- CdZn4Se5 (R3m), (11-20) surface, 8.2 Å film: r2SCAN ionization potential 6.03 eV
- HfSSe (No. 10), 2D form, layer count 3: LDA ionization potential 5.97 eV